First-principles data

formula; case; functional; remark; result
CCHCHCHC(a) → CHCHC(a) + CHC(a) on the ruthenium (0001) surface; -; RPBE//rev-vdW-DF2; not checked against measurements; ΔE_rxn (species adsorbed separately) 0.67 eV
pristine Mo(110); "reaction MoO2Cl2 → MoO2Cl* + Cl* at a full inhibitor layer of 2,2,6,6-tetramethyl-3,5-heptanedione (enol) (bound by Hthd → C11H19O2* + ½ H2; 1.3 per nm²), lateral cell area: 1.54 nm²"; optB88-vdW//r2SCAN+rVV10; not checked against measurements; reaction energy before product desorption, relative to the separated reactants -4.95 eV